DFT results

We ran HSE on Mn2CrS6 (C2/m) and found that its maximum local spin moment is 3.434 Bohr magnetons.
When tetragonal Ag-Ni compound Ag₇Ni₂ (#139) is calculated with EAM (force field), the Hill shear modulus is 35.25 GPa, the Young's modulus (Voigt–Reuss–Hill average) is 95.53 GPa, the stiffness matrix element C11 is 173.0 GPa, the stiffness matrix element C12 is 65.10 GPa, the stiffness matrix element C13 is 96.89 GPa and the stiffness matrix element C33 is 127.5 GPa.
When triclinic Cd₂Hg₂SeTe₃ (#1) is calculated with Stillinger-Weber (force field), the polycrystalline transverse sound velocity is 1.619 km s⁻¹ and the Debye characteristic temperature from elastic data is 169.4 K.
When cubic Ca₂AlBiO₆ (calcium aluminum bismuth oxide) (#225) is calculated with r²SCAN, the volume is 12.0 Å³/atom.